Simulation summary

ordered CdS$_{0.75}$Se$_{0.25}$ [Amm2]
functional: PET-OMAD-S+D3(BJ) (machine-learned potential)
average κ$_{L}$ at 300 K: 5.470 W/mK
isotropic average of the lattice thermal conductivity tensor at 300 K in the absence of isotopic disorder: 5.603 W/mK

GaAl2N3 [P63mc], -1% biaxial strain in the (0001) plane
functional: PET-OMat-S (machine-learned potential)
average κ$_{L}$ at 300 K: 147.8 W/mK
κ$_{L}$ perpendicular to c at 300 K: 170.8 W/mK
phonon thermal conductivity along the c-axis at 300 K: 101.9 W/mK
isotropic average of the lattice thermal conductivity tensor at 300 K in the absence of isotopic disorder: 155.9 W/mK

magnesium orthogermanate [P$\bar{3}$m1]
functional: DFT (r2SCAN)
average κ$_{L}$ at 300 K: 7.041 W/mK
κ$_{L}$ perpendicular to c at 300 K: 5.306 W/mK
phonon thermal conductivity along the c-axis at 300 K: 10.51 W/mK
isotropic average of the lattice thermal conductivity tensor at 300 K in the absence of isotopic disorder: 7.208 W/mK

r-boron nitride [R3m]
functional: r2SCAN+rVV10
remark: doubtful: two programs disagree under rev-vdW-DF2
average κ$_{L}$ at 300 K: 265.1 W/mK
κ$_{L}$ perpendicular to c at 300 K: 392.6 W/mK
phonon thermal conductivity along the c-axis at 300 K: 10.26 W/mK
lab value: BN (cubic, F-43m): thermal conductivity 6 W/(cm K) (polycrystal); BN (hexagonal (α-BN), P63/mmc): thermal conductivity 2.9 W/(m K) (along c); BN (phase not stated): thermal conductivity 390 W/(m K) (in the basal plane, 300 K, pyrolytic, parallel to layers, 95.6% dense)

MgAl2O4 [Cmcm]
functional: PET-OMAD-S (machine-learned potential)
average κ$_{L}$ at 300 K: 13.23 W/mK
isotropic average of the lattice thermal conductivity tensor at 300 K in the absence of isotopic disorder: 13.39 W/mK
lab value: MgAl2O4 (Fd-3m): thermal conductivity 15 W/(m K) (ceramic)

HfGe$_{3}$Si$_{2}$N$_{8}$ [R3m]
functional: DFT (r2SCAN)
remark: doubtful
average κ$_{L}$ at 300 K: 10.62 W/mK
phonon thermal conductivity along the c-axis at 300 K: 9.906 W/mK
isotropic average of the lattice thermal conductivity tensor at 300 K in the absence of isotopic disorder: 10.78 W/mK

ordered CdSe$_{0.5}$S$_{0.5}$ [P$\bar{4}$m2]
functional: PET-OMAD-S+D3(BJ) (machine-learned potential)
average κ$_{L}$ at 300 K: 6.084 W/mK
κ$_{L}$ perpendicular to c at 300 K: 6.215 W/mK
phonon thermal conductivity along the c-axis at 300 K: 5.823 W/mK
isotropic average of the lattice thermal conductivity tensor at 300 K in the absence of isotopic disorder: 6.241 W/mK

Zn$_{5}$CdTe$_{6}$ [P3m1]
functional: PET-OMat-S+D3(BJ) (machine-learned potential)
average κ$_{L}$ at 300 K: 4.139 W/mK
κ$_{L}$ perpendicular to c at 300 K: 4.730 W/mK
phonon thermal conductivity along the c-axis at 300 K: 2.956 W/mK
isotropic average of the lattice thermal conductivity tensor at 300 K in the absence of isotopic disorder: 4.229 W/mK